DFT-r2SCAN run on Ag2SiO3 (No. 19) finished: calculated bandgap = 1.0 eV
DFT-HSE06 run on CsCr5Te8 (No. 12), at a pressure of 0.5 GPa finished: calculated bandgap = 0.0 eV
B1WC run on As4SeO7 (No. 2) finished: calculated bandgap = 3.5 eV
DFT-r2SCAN run on FeCoPtAu5 (Pmm2) finished: calculated bandgap = 0.0 eV